Formula & Space group & Case & Theory & Remark & Result \\
\hline
α-FeP₄ & - & H interstitial defect (Hᵢ), defect formation energy minimized over growth conditions & r2SCAN with HSE06 band edges & - & formation energy with the Fermi level at midgap 1.57 eV \\
monoclinic GaAlO₃ & - & vacancy on the Ga sublattice (V_Ga), defect formation energy minimized over growth conditions & r2SCAN with HSE06 band edges & - & defect formation energy ΔHD,q (q = +2, EF = EV) 3.73 eV; defect formation energy ΔHD,q (q = +1, EF = EV) 4.79 eV; defect formation energy ΔHD,q (q = 0, EF = EV) 6.03 eV; defect formation energy ΔHD,q (q = -1, EF = EV) 7.90 eV; defect formation energy ΔHD,q (q = -2, EF = EV) 8.74 eV; defect formation energy ΔHD,q (q = -3, EF = EV) 11.27 eV \\
triclinic CuWO₄ & No. 2 & (100) slab, outermost layer half a plane of Cu, subsurface 2 O, 2 O, W, W, 2 O, 2 O and 2 Cu, from the bulk band edges & DFT-r2SCAN & - & valence band maximum below the vacuum level 6.76 eV \\
baddeleyite (ZrO₂) & - & complex formed by N substituting for O and a F interstitial defect (N_O–Fᵢ) & DFT-r2SCAN & N_O–F_i can rearrange into a lower defect & metastable double acceptor level (-1/-2) above Ev 1.37 eV \\
CdGaPS & No. 160 & H interstitial defect (Hᵢ), defect formation energy minimized over growth conditions & r2SCAN with HSE06 band edges & - & defect formation energy ΔHD,q (q = +1, EF = EV) 0.37 eV; defect formation energy ΔHD,q (q = -1, EF = EV) 3.67 eV \\
RuPSe & No. 14 & vacancy on the P sublattice (V_P), defect formation energy minimized over growth conditions & r2SCAN with HSE06 band edges & further charges may be stable & formation energy with the Fermi level at midgap 2.18 eV \\
CuInZrSe3 & Cmcm & F on Se's site, site 8f at 0 0.37 0.05, in the growth that favours it most & r2SCAN with HSE06 band edges & - & defect formation energy ΔHD,q (q = +1, EF = EV) 0.62 eV; defect formation energy ΔHD,q (q = 0, EF = EV) 1.41 eV \\
BaAl₄O₇ & No. 31 & Ti substituting for Al (Ti_Al), Wyckoff position 4b at (0.12, 0.68, 0.48) & r2SCAN with HSE06 band edges & - & 300 K emission peak width (FWHM) for capture of a VBM hole by the 0 charge state 0.85 eV \\
Li5NbO5 & C2/m & Li vacancy, site 2a at 0 0 0 & r2SCAN with HSE06 band edges & - & free-to-bound emission linewidth at 300 K (electron capture in charge state 0) 0.76 eV \\
Rh2O3(II)-type In₂O₃ & - & Zn substituting for In (Zn_In), defect formation energy minimized over growth conditions & r2SCAN with HSE06 band edges & - & formation energy with the Fermi level at midgap 1.96 eV \\
SrAg₂NiF₆ & No. 14 & (010) slab, outermost layer F, subsurface F and AgF, from the bulk band edges & DFT-HSE06 & - & valence band maximum below the vacuum level 7.32 eV \\
Sr₄Pd₅P₅ & No. 63 & (001) slab, outermost layer Sr₃Pd (out of Sr₄Pd), subsurface Pd₄P₅ and, on the other side, outermost layer Sr (out of Sr₄Pd), subsurface Pd₄P₅, Sr₄Pd and Pd₄P₅ & DFT-r2SCAN & - & mean E_surf 1.19 J/m²; average tensile surface stress (τ11 + τ22)/2 0.8 N/m \\